Simulation summary

[r2SCAN+rVV10] HfF4(-111), reaction HfH2* + F* + SiH4(g) → HfH3* + SiH3F(g) at a top Hf atom (originally bonded to 6 F), simulation cell with a 1.78 nm² cross-section parallel to the surface (remark: not checked against measurements): reaction energy of ligand uptake = 0.92 eV
[RPBE//r2SCAN+rVV10] (01-12) GaF3 with one additional GaF3 unit, reaction Ga(NMe2)2* + F* + Ga(NMe2)3(g) → Ga(NMe2)3* + GaF(NMe2)2(g) at the added Ga atom (originally bonded to 6 F), simulation cell with a 2.01 nm² cross-section parallel to the surface (remark: not checked against measurements; a state may be metastable): reaction energy of ligand uptake = 0.30 eV
[ωB97M-V//r2SCAN+rVV10] SnF4(001), reaction Sn(NH2)3* + F* + NH3(g) → Sn(NH2)4* + HF(g) at a top Sn atom (originally bonded to 6 F), simulation cell with a 1.65 nm² cross-section parallel to the surface (remark: not checked against measurements; a state may be metastable): reaction energy of ligand uptake = 0.08 eV
[ωB97M-V//r2SCAN+rVV10] amorphous ZrF4, reaction Zr(NMe2)2* + F* + HNMe2(g) → Zr(NMe2)3* + HF(g) at a top Zr atom (originally bonded to 6 F), 1.39 nm² cell (remark: not checked against measurements; a state may be metastable; one site of one small amorphous model): reaction energy of ligand uptake = 1.30 eV
[rev-vdW-DF2//r2SCAN+rVV10] six-coordinate site of α-AlF3(01-12), reaction Al* + F* + NH3(g) → Al(NH2)* + HF(g) at a top Al atom (originally bonded to 6 F), simulation cell with a 1.92 nm² cross-section parallel to the surface (remark: not checked against measurements): reaction energy of ligand uptake = 0.42 eV
[r2SCAN+rVV10] m-ZrO2(-111) fluorinated to 18.0 F per nm², reaction Zr(NMe2)2* + F* + Ga(NMe2)3(g) → Zr(NMe2)3* + GaF(NMe2)2(g) at a top Zr atom (originally bonded to 6 F; already out on the surface, 6.4 Å from its lattice site), surface: rebuilt, cell area: 1.33 nm² (remark: not checked against measurements; includes a rearrangement of the surface; the last uptake includes an O atom's return to its site; the surface has many rebuilt forms, and lower ones may exist; the surface is metastable, as it has a lower form): reaction energy of ligand uptake = 0.79 eV
[RPBE//r2SCAN+rVV10] MgCl2(10-14), reaction Mg* + Cl* + Hdmae(g) → Mg(dmae)* + HCl(g) (dmae = 2-dimethylaminoethoxide) at a top Mg atom (originally bonded to 5 Cl), simulation cell with a 1.56 nm² cross-section parallel to the surface (remark: not checked against measurements): reaction energy of ligand uptake = 0.00 eV
[rev-vdW-DF2//r2SCAN+rVV10] MnCl2(10-14), reaction Mn(PEt3)* + PEt3(g) → Mn(PEt3)2* at a top Mn atom (originally bonded to 5 Cl), simulation cell with a 1.58 nm² cross-section parallel to the surface (remark: not checked against measurements; a state may be metastable): reaction energy of ligand uptake = -0.46 eV
[r2SCAN+rVV10] InF3(01-12), reaction In(OiPr)* + F* + iPrOH(g) → In(OiPr)2* + HF(g) at a top In atom (originally bonded to 6 F), 1.17 nm² cell (remark: not checked against measurements; a state may be metastable): reaction energy of ligand uptake = 0.26 eV
[ωB97M-V//r2SCAN+rVV10] non-crystalline HfOF2, reaction HfH2* + F* + SiH4(g) → HfH3* + SiH3F(g) at a top Hf atom (originally bonded to 6 F), simulation cell with a 1.39 nm² cross-section parallel to the surface (remark: not checked against measurements; one site of one small amorphous model): reaction energy of ligand uptake = 0.25 eV
[r2SCAN+rVV10] Cl-covered GaN(0001) having three Cl atoms for each four uppermost Ga, reaction Ga* + Cl* + Htfac(g) → Ga(tfac)* + HCl(g) (tfac = trifluoroacetylacetonate) at a top Ga atom (originally bonded to 3 N and 2 Cl), simulation cell with a 1.05 nm² cross-section parallel to the surface (remark: not checked against measurements; the polar slab has an unscreened field): reaction energy of ligand uptake = 0.01 eV
[r2SCAN+rVV10] (100) ScF3 at the fivefold site, reaction Sc(tfac)2* + F* + Htfac(g) → Sc(tfac)3* + HF(g) (tfac = trifluoroacetylacetonate) at a top Sc atom (originally bonded to 5 F), simulation cell with a 1.62 nm² cross-section parallel to the surface (remark: not checked against measurements; a state may be metastable; crowded by its periodic images; includes a rearrangement of the surface): reaction energy of ligand uptake = 1.51 eV